With MACE-MPA-0 (machine-learned potential), we obtain for BeSiCO (Pm, monoclinic) an energy relative to the I212121 ordering of 12.57 meV per atom.